DFT results

W4S5Se3 in Cm, Cm-ordered, unlike-pair fraction 50%
functional: PBE+D3(BJ)
atomic volume: 18.3 A^3/atom

GaAl3As3Sb in Cm, strained +4.5% in shear between [001] and [010]
functional: GLLB-SC
m_h* (harmonic average over directions): 0.230 m0

NaSr2SiBr in P4mm
functional: r2SCAN meta-GGA
enthalpy of formation: -0.80 eV atom⁻¹

molybdenum monoarsenide (MoAs) in P6_3/mmc
functional: r2SCAN meta-GGA
density of states within about 0.2 eV of the Fermi energy: 0.454 states/eV per atom